DFT results

HSE06 hybrid DFT predicts that HgGa2Se2 (R-3m) has a complexity factor of the holes in HSE06 of 4.3, a hole mass in HSE06, in the lightest direction of 0.14 mₑ, a hole mass in HSE06, in the heaviest direction of 2.64 mₑ, a least vertical distance from the holes' band to the next, near its edge, in HSE06 of 1.04 eV, an assured complexity factor of the holes in HSE06 of 4.3 and an assured density-of-states mass of the holes in HSE06 of 1.00 mₑ. HSE06 hybrid DFT predicts that Ag2O3 (Fdd2) has a complexity factor of the holes in HSE06 of 1.0, a hole mass in HSE06, in the lightest direction of 1.60 mₑ, a hole mass in HSE06, in the heaviest direction of 3.54 mₑ, a least vertical distance from the holes' band to the next, near its edge, in HSE06 of 0.09 eV, an assured complexity factor of the holes in HSE06 of 1.0 and an assured density-of-states mass of the holes in HSE06 of 2.01 mₑ.